Computed values

* Au3NaTe4Zr (space group P-42m), -3.6% biaxial strain parallel to (100), zero out-of-plane strain: DFT-HSE06 electron effective mass 0.65 electron masses